Calculated properties

1. cubic C (#227), Mg-vacancy complex (Mg(C)–Va(C)), charge -1, spin 3/2, about C2h symmetry, nucleus: C with 4 C at 1.49 to 1.55 Å, 1.49 Å from the atom with the most spin, mean of 4 alike: r²SCAN on HSE06 geometries (remark: the ground state is unsure; in a test radical the isotropic part was over 25% off the all-electron value) A_iso(¹³C) -5.38 MHz, b(¹³C) (where A∥ = a + 2b) 0.41 MHz